Calculated properties

At the r2SCAN+U level, barium chromium tungsten oxide (BaCrWO6) [C2] shows an other spins edge below the valence band top of 0.78 eV and an other spins edge above the conduction band bottom of 1.46 eV.
At the r²SCAN level, barium palladium phosphide (BaPd2P2) [P4/mmm] shows an interband ε2 (0.5 eV) of 15, an interband ε2 (0.75 eV) of 15, an interband ε2 (1 eV) of 13, an interband ε2 (1.25 eV) of 9.3, an interband ε2 (1.5 eV) of 8.0 and an interband ε2 (2 eV) of 6.1.
According to r²SCAN, the Zr-Fe-Zn compound Zr4FeZn [P4/mcc] has a plasma frequency of 1.98 eV, a rms Fermi velocity of 1.67 ×10⁵ m/s, a resistivity times mean free path of 24.4 ×10⁻¹⁶ Ω m², a lowest plasma frequency of 1.86 eV, a highest plasma frequency of 2.20 eV and a resistivity times mean free path along best axis of 19.1 ×10⁻¹⁶ Ω m².
According to r2SCAN+rVV10, platinum sulfide (PtS2) [Pbca] has a mean Bader basin volume (Pt) of 20.9 Å³ and a mean Bader basin volume (S) of 19.5 Å³.
According to r2SCAN+rVV10 shifted to the HSE06 gap, ScKGeTe3 [P21/m] has a calculated onset above band gap of 0.18 eV, an onset of direct absorption at 10 per μm of 1.73 eV, a direct absorption at 589 nm of 18 per μm and an efficiency of an ideal solar cell 0.5 μm thick by direct absorption of 27.9 %.
At the r2SCAN+U shifted to the HSE06 gap level, FeLiGeO4 [Imma] shows a refractive index at 589 nm (along a) of 1.96, a refractive index at 589 nm (along b) of 2.02 and a refractive index at 589 nm (along c) of 1.99.
According to r²SCAN, the Na-Yb-Sn compound Na10YbSn12 [I-43m] has a bulk over shear modulus of 1.93, a longitudinal sound speed of 3.05 km/s, a transverse sound speed of 1.69 km/s, a mean sound speed of 1.88 km/s, a Debye temperature of 179 K and a minimum lattice thermal conductivity of 0.37 W/(m K).
According to r²SCAN, CdSrB2O5 [C2/c] has a bulk modulus of 94 GPa.
According to r²SCAN, Gd2MgTl [Fm-3m] has a net moment of 0.00 μB per atom.
According to r²SCAN, zirconium molybdenum nitride (Zr5MoN6) [C2/m] has an elastic constant (C44) of 187 GPa, an elastic constant (C55) of 184 GPa, an elastic constant (C66) of 141 GPa, an elastic constant (C15) of -56.1 GPa, an elastic constant (C25) of 47.5 GPa and an elastic constant (C35) of -6.8 GPa.
According to r²SCAN, the Sr-Mg-Pd compound SrMg2Pd2 [I4/mmm] has an interband ε2 (3 eV) of 4.9 and an interband ε2 (5 eV) of 3.0.
According to r2SCAN+rVV10, Li2NaAsI6 [R3] has an electron mass (in the ab plane) of 4.7 m_e and an electron mass (along c) of 2.2 m_e.
At the r²SCAN level, the La-Ag-Ga compound LaAgGa [P-6m2] shows an energy of formation of -0.54 eV per atom.
According to r2SCAN+U, Ta3VP6O24 [P1] has an electrons per atom (filled shells, O 2p) of 5.0 and a band centre from the valence band top (filled shells, O 2p) of -4.91 eV.
At the r²SCAN level, the Ca-Mg-Ni compound Ca3Mg2Ni7 [R-3m] shows a wavelength (dip in reflectance) of 420 nm and a reflectance (dip in reflectance) of 43 %.
At the r²SCAN level, the Sc-Pt-Zn compound Sc4Pt2Zn [R-3m] shows a bulk modulus of 107 GPa.
According to r²SCAN, CmPt2Sn [P63/mmc] has an electrons per atom (filled shells, Cm 6d) of 2.2, a band centre from the Fermi level (filled shells, Cm 6d) of -3.13 eV, an electrons per atom (filled shells, Cm 5f) of 7.1, a band centre from the Fermi level (filled shells, Cm 5f) of -3.20 eV, an electrons per atom (filled shells, Pt 5d) of 9.0 and a band centre from the Fermi level (filled shells, Pt 5d) of -3.40 eV.
According to r²SCAN, ZnInAlS4 [I-4] has a bulk modulus of 46 GPa.
According to r²SCAN, SbP2O7 [P21/c] has an elastic constant (C44) of 25.7 GPa, an elastic constant (C55) of 35.6 GPa, an elastic constant (C66) of 31.9 GPa, an elastic constant (C15) of 15.3 GPa, an elastic constant (C25) of 2.5 GPa and an elastic constant (C35) of -6.2 GPa.
At the r²SCAN level, the Ca-Y-In compound CaY4In5 [P4/mmm] shows a plasma frequency of 3.56 eV, a rms Fermi velocity of 4.90 ×10⁵ m/s, a resistivity times mean free path of 22.6 ×10⁻¹⁶ Ω m², a lowest plasma frequency of 2.89 eV, a highest plasma frequency of 3.86 eV and a resistivity times mean free path along best axis of 18.9 ×10⁻¹⁶ Ω m².
At the r2SCAN+U+rVV10 level, potassium sodium copper bromide (K2NaCu2Br6) [C2/m] shows a nearest neighbours (Cu–Br) of 2.32 Å, a nearest neighbours (Na–Br) of 2.89 Å and a nearest neighbours (K–Br) of 3.24 Å.
According to r²SCAN, copper gold fluoride (Cu3AuF8) [P-1] has an energy above hull of 63 meV/atom, a cohesive energy of 3.42 eV/atom, a density of 5.58 g/cm³ and a formation energy with spin-orbit coupling of -1.579 eV/atom.
At the r2SCAN+rVV10 level, Ba6RhP2Cl3 [C2/m] shows an electron mass (at 6° from the normal to the bc plane) of 2.1 m_e, an electron mass (at 6° from c) of 3.2 m_e and an electron mass (along b) of 3.5 m_e.
At the r2SCAN+rVV10 level, C12H14N2O4Zn [P-1] shows a nearest neighbours (H–O) of 1.01 Å, a nearest neighbours (H–C) of 1.08 Å, a nearest neighbours (C–O) of 1.24 Å, a nearest neighbours (N–N) of 1.28 Å, a nearest neighbours (N–C) of 1.35 Å and a nearest neighbours (Zn–O) of 1.99 Å.